Simulation summary

Calculations on WMnZnAl9 [P-6m2] with revPBE yield a density of electronic states g(E) within roughly 0.4 eV on either side of the Fermi level of 0.435 states/eV per atom, a spin polarisation near the Fermi level of -11.12 % and a maximum atom-resolved spin moment of 1.580 Bohr magnetons.
Calculations on Fe3Se4 (triiron tetraselenide) [No. 12] (ISPIN = 1) with r2SCAN+rVV10 yield a density of electronic states g(E) within roughly 0.4 eV on either side of the Fermi level of 0.773 states/eV per atom.
Calculations on CuZn2O3 [No. 186] with GGA-PBEsol (remark: doubtful) yield a density of electronic states g(E) within roughly 0.4 eV on either side of the Fermi level of 0.494 states/eV per atom.
With r²SCAN, we obtain for HfNb2TiO8 [No. 6] (under 8 GPa) a density of electronic states g(E) within roughly 0.4 eV on either side of the Fermi level of 0.418 states/eV per atom.
Calculations on WRu3O8 [No. 10] with LDA yield a density of electronic states g(E) within roughly 0.4 eV on either side of the Fermi level of 0.617 states/eV per atom.
With LAK, we obtain for WBiO4 [No. 88] a density of electronic states g(E) within roughly 0.4 eV on either side of the Fermi level of 0.421 states/eV per atom.
Calculations on Y-123 (YBa2Cu3O7) ((001) in-plane biaxial strain of -1%) with r2SCAN+D3(BJ) yield a density of electronic states g(E) within roughly 0.4 eV on either side of the Fermi level of 0.232 states/eV per atom.
Calculations on Ta3VS10 [No. 99] (under 4 GPa) with GGA-PBE yield a density of electronic states g(E) within roughly 0.4 eV on either side of the Fermi level of 0.483 states/eV per atom and a spin polarisation near the Fermi level of 7.16 %.
With GFN1-xTB (tight binding), we obtain for TaW3S8 [No. 8] a density of electronic states g(E) within roughly 0.4 eV on either side of the Fermi level of 0.341 states/eV per atom.
Calculations on ordered PdSi0.25Ge0.75 [No. 11] (under 9 GPa) with LDA yield a density of electronic states g(E) within roughly 0.4 eV on either side of the Fermi level of 0.264 states/eV per atom.
Calculations on NbMoReWS8 [No. 25] ((010) in-plane biaxial strain of -2%) with PBE+D3(BJ) yield a density of electronic states g(E) within roughly 0.4 eV on either side of the Fermi level of 0.361 states/eV per atom, an energy difference ΔE with respect to the unstrained lattice of 10.57 meV/atom and a mean biaxial stress (tension positive) of -4.846 GPa.
Calculations on Hf4CN2 [Cccm] with GGA-PBE yield a density of electronic states g(E) within roughly 0.4 eV on either side of the Fermi level of 0.469 states/eV per atom.
With GGA-PBEsol, we obtain for mu-Nb7Fe6 a density of electronic states g(E) within roughly 0.4 eV on either side of the Fermi level of 1.169 states/eV per atom, a spin polarisation near the Fermi level of -14.23 % and a maximum atom-resolved spin moment of 1.112 Bohr magnetons.
Calculations on ordered Zr0.5Ti0.5Si2 [No. 13] with AM05 yield a density of electronic states g(E) within roughly 0.4 eV on either side of the Fermi level of 0.358 states/eV per atom.
Calculations on NbW3S7Se [No. 6] (+2% uniaxial deformation along [100]) with GGA-PBEsol yield a density of electronic states g(E) within roughly 0.4 eV on either side of the Fermi level of 0.229 states/eV per atom.
Calculations on TaNbN2 [Pmm2] (Pmm2 order with 17% unlike pairs) with LDA yield a density of electronic states g(E) within roughly 0.4 eV on either side of the Fermi level of 0.096 states/eV per atom.